Computed values

According to DFT (r2SCAN), an O vacancy with added F near the interface of amorphous SiO2 on amorphous InGaZnO4 (3.1 Å into the amorphous InGaZnO4 from interface 2) (remark: one site in one model; shallow levels aren't counted) has a stable defect charge from VBM to CBM of amorphous InGaZnO$_{4}$ of 1 e. At the hybrid DFT (HSE06) level, F-decorated O vacancy near the interface of amorphous Al$_{2}$O$_{3}$ on amorphous InGaZnO$_{4}$ (5.1 Å into the amorphous Al2O3 from interface 1) (remark: one site in one model; shallow levels aren't counted) shows a stable defect charge from VBM to CBM of amorphous InGaZnO$_{4}$ of 1 e.